With r2SCAN meta-GGA, we obtain for AgCu<sub>2</sub>O<sub>4</sub> [No. 4] a ρ<sub>calc</sub> of 6.45 g/cm^3, a decomposition energy (negative if stable) of 46 meV per atom, a cohesive energy (E<sub>coh</sub>) of 3.62 eV atom⁻¹ and a total DOS at the Fermi energy of 0.10 per eV per atom.
Calculations on MgBe<sub>3</sub>O<sub>4</sub> [No. 121] with a fit to the RPA's screening (on r²SCAN's bands) yield a screening parameter μ of 1.49 Å⁻¹.
Calculations on RbTi<sub>4</sub>N<sub>5</sub> [No. 166] with r2SCAN meta-GGA yield a ΔH<sub>f</sub> of -1.57 eV atom⁻¹.
With r2SCAN meta-GGA, we obtain for Co<sub>4</sub>GeSi<sub>7</sub> [No. 215] a G-modulus of 74 GPa and a modulus of elasticity in tension of 196 GPa.
Calculations on Mg<sub>12</sub>GeAs<sub>3</sub>N<sub>4</sub> [No. 229] with r2SCAN meta-GGA yield an atomic volume of 14.9 Å^3/atom.
Calculations on La3Pt2 [R-3] with r2SCAN meta-GGA yield an atomic volume of 28.0 Å^3/atom.
Calculations on RbZn<sub>3</sub>GaS<sub>5</sub> [No. 17] with r2SCAN meta-GGA yield a bulk modulus B of 56 GPa.
With r²SCAN+rVV10, we obtain for Rb<sub>2</sub>Ge<sub>2</sub>S<sub>5</sub> [No. 15] a net spin moment of 0.00 μB/atom.